| Formula | Space group | System | Theory | Remark | WF [eV] | experiment |
|---|---|---|---|---|---|---|
| Au2CuSn3 | P-3m1 | (10-10) surface, 11.1 Å film | r²SCAN | - | 4.46 | - |
| ordered TiSe0.5S0.5(100) surface | Imm2 | film thickness 5.0 Å | GGA-PBE | - | 3.92 | - |
| ordered ZrSi0.5Ge0.5(100) surface | Pmn2_1 | film thickness 3.8 Å | GGA-PBE | - | 3.86 | - |
| ordered InTe0.5Se0.5 | - | thin (110)-oriented layer, slab thickness ca. 9 Å, Miller indices {100} in the underlying cubic lattice, Sc substitution at the outermost In positions | GGA-PBE | doubtful: the k-mesh, or the interpolation on it, may be too coarse | 3.96 | - |
| CuAu-type NiPt(110) surface | - | film thickness 9.5 Å | GGA-PBEsol | - | 5.43 | - |
| FeN | - | thin (110)-oriented layer, ~9 Å thick, outermost Fe replaced by Al | DFT-LDA | - | 4.68 | - |
| ordered PdGe0.5Si0.5(010) surface | Pmc2_1 | film thickness 6.2 Å | GGA-PBEsol | - | 4.37 | - |
| TiV4Si3(101) surface | I4/mcm | film thickness 4.2 Å | GGA-PBE | - | 4.19 | - |
| TaNbP2 | Pmm2 | (110) surface, 3.5 Å film | GGA-PBEsol | - | 4.34 | - |
| ordered Mg0.75Cd0.25 | - | thin (10-11)-oriented layer, ~7 Å thick, outermost Cd replaced by Hg | GGA-PBEsol | - | 3.80 | - |
| Ni2InBi(100) surface | Pmn2_1 | film thickness 8.0 Å | optB88-vdW | - | 4.21 | - |
| Y2Sc2InN5(100) surface | C2/m | film thickness 14.1 Å | DFT-LDA | - | 3.33 | - |
| orthorhombic NiSi(100) surface | Pnma | film thickness 7.6 Å | GGA-PBEsol | - | 4.86 | NiSi (Pnma): work function 4.84 eV |
| TaSeTe | R3m | atomically thin sheet, 4-layer slab | PBE+D3(BJ) | doubtful | 5.14 | - |
| C54 TiSi2(010) surface | Fddd | film thickness 10.2 Å | optB86b-vdW | - | 4.80 | TiSi2 (Fddd): work function 3.95 eV |
| orthorhombic RuB2(100) surface | - | film thickness 10.0 Å | r²SCAN | - | 5.00 | - |
| ZrSSe | - | V(Se)^{0} center (site 2 of 3) in a sheet, calculated in a cell of 24 atoms | GGA-PBE | - | 4.94 | - |
| MnZnO2(11-20) surface | P-6m2 | film thickness 5.3 Å | WC | not the ground state | 3.25 | - |
| α-LaC2(001) surface | - | film thickness 19.6 Å | PBE+D3(BJ) | - | 4.06 | - |
| ε-Ag3Sn | Pmmn | (100) surface, 9.8 Å film | PBE+D3(BJ) | - | 4.45 | - |
| ordered W0.5Mo0.5Te2 | Pmn2_1 | atomically thin sheet, 2-layer slab | GGA-PBE | - | 4.33 | - |
| WMo2(010) surface | Fmmm | film thickness 4.5 Å | GGA-PBE | - | 4.46 | - |
| NbW2Mo2(010) surface | Fmm2 | film thickness 9.0 Å | AM05 | - | 4.31 | - |
| Sc2Pt3Si2(010) surface | Pbam | film thickness 13.0 Å | GGA-PBEsol | - | 3.73 | - |
| TiTaAl4(010) surface | Amm2 | film thickness 5.9 Å | r²SCAN+SOC | - | 4.32 | - |
| Ti2NCl(11-20) surface | P-6m2 | film thickness 7.5 Å | DFT-LDA | - | 3.33 | - |
| TiNbRu2(110) surface | P4/mmm | film thickness 8.6 Å | r²SCAN | - | 4.48 | - |
| TiSb2 | - | thin (101)-oriented layer, ca. 11 Å thick | r²SCAN | - | 4.39 | - |
| BiNbC2 | R3m | atomically thin sheet, 4-layer slab | PBE+D3(BJ) | doubtful | 5.60 | - |
| MnVC2(11-20) surface | P-6m2 | film thickness 6.7 Å | GGA-PBEsol | doubtful | 4.34 | - |
| Ta5Nb(100) surface | P2/m | film thickness 5.7 Å | GGA-PBE | - | 3.20 | - |
| orthorhombic PtSi(001) surface | - | film thickness 11.8 Å | GGA-PBEsol | - | 4.77 | PtSi (Pnma): work function 4.97 eV |